compound, space group, method, result
CsTl2GaF6, R-3m, r2SCAN shifted to the HSE06 gap, ordinary index n_o at 589 nm (E ⊥ c) 1.66; index of refraction for c-polarized light (589 nm) 1.65
Rb3Ac3HfO8, R-3m, r2SCAN shifted to the HSE06 gap, ordinary index n_o at 589 nm (E ⊥ c) 1.88; index of refraction for c-polarized light (589 nm) 1.78
Ag2MoO2F4, C2/m, r2SCAN+rVV10 shifted to the HSE06 gap, 589 nm refractive index along an indicatrix axis inclined at 38° to a 1.92; refractive index at 589 nm for light polarized along b 2.07; refractive index at 589 nm at 49° to the c axis 2.68
monoclinic PbIn2I2Br2, "C2/m, No. 12", r2SCAN+rVV10 shifted to the HSE06 gap, refractive index at 589 nm at 4° to the c axis 2.72; refractive index at 589 nm for light polarized along b 2.73; refractive index at 589 nm nearly parallel to a* 3.21